crystal & system & method & center-to-ligand d$_{min}$(As–C) [Å] & longest As–C distance from the central atom to a ligand [Å] & r(As-N) [Å] & C–As–C angle [degrees] & smallest angle between As–C and As–N bonds at the same As atom [degrees] & largest C–As–N bond angle [degrees] \\
\hline
gaseous AsMe2(NHtBu) & name: (tert-butylamino)dimethylarsine & ωB97X-D3(BJ) & 1.950 & 1.962 & 1.851 & 96 & 96 & 101 \\